Within HSE06, LaCoGe<sub>3</sub> (I4mm, tetragonal) is found to have a DOS within ~0.2 eV of E<sub>F</sub> of 0.256 states/eV per atom.

Within r²SCAN+rVV10, CsCl-type CoSi (Pm-3m, cubic) (remark: doubtful: the average over energy may be far from the value at the Fermi level itself, and can even change the other way) is found to have a DOS within ~0.2 eV of E<sub>F</sub> of 0.522 states/eV per atom.

Within HSE06, Ir<sub>2</sub>NiCuAl<sub>4</sub> (Amm2, orthorhombic) is found to have a DOS within ~0.2 eV of E<sub>F</sub> of 0.214 states/eV per atom.

Ag<sub>2</sub>Al<sub>3</sub> (I4/mmm, tetragonal) (on the lattice of Cu2Al3) was studied in r2SCAN, where its DOS within ~0.2 eV of E<sub>F</sub> equals 0.348 states/eV per atom.

PdAg (P2<sub>1</sub>/m, monoclinic) was studied in PBEsol, where its DOS within ~0.2 eV of E<sub>F</sub> equals 0.471 states/eV per atom, its average electron speed at the Fermi level equals 5.631 10⁵ m/s, its Voigt–Reuss–Hill shear modulus equals 47.96 GPa, its polycrystalline Young's modulus (Hill) equals 130.6 GPa, its ν (Hill average) equals 0.361 and its longitudinal wave speed c<sub>L</sub> in a polycrystal equals 4.389 km/s.

Within TM, Ga<sub>2</sub>S<sub>2</sub>Te (Immm, orthorhombic) is found to have a DOS within ~0.2 eV of E<sub>F</sub> of 0.192 states/eV per atom.

Within GAM, IrCo<sub>2</sub>PdGa<sub>4</sub> (R-3m, rhombohedral) is found to have a DOS within ~0.2 eV of E<sub>F</sub> of 0.337 states/eV per atom, an electron spin polarization in an energy window around E<sub>F</sub> of -0.50 % and a maximum spin magnetic moment on a single atom of 0.953 Bohr magnetons.

Hf<sub>3</sub>SSe<sub>3</sub>Te<sub>2</sub> (P3m1, trigonal) was studied in r²SCAN+rVV10, where its DOS within ~0.2 eV of E<sub>F</sub> equals 0.161 states/eV per atom.

TaNbCN (R-3m) (+3.6% uniaxial strain along [0001]) was studied in AM05, where its DOS within ~0.2 eV of E<sub>F</sub> equals 0.287 states/eV per atom.

Sr2Pd3CuBi4 (P-4m2) was studied in PBEsol, where its DOS within ~0.2 eV of E<sub>F</sub> equals 0.446 states/eV per atom.

ZrIr<sub>6</sub>Al (P4/mmm, tetragonal) (+2% uniaxial strain along [001]) was studied in PBEsol, where its DOS within ~0.2 eV of E<sub>F</sub> equals 0.869 states/eV per atom, its ΔE vs. the undeformed cell equals 3.912 meV/atom and its axial stress under uniaxial loading (tensile positive) equals 4.081 GPa.

Ag2CuGa2 (I4mm) was studied in PBEsol, where its DOS within ~0.2 eV of E<sub>F</sub> equals 0.295 states/eV per atom.